- Ge₃Ni₅Pd in Amm2: PBEsol near-Fermi-level density of states (DOS, window half-width ≈ 0.2 eV) 0.327 states/eV per atom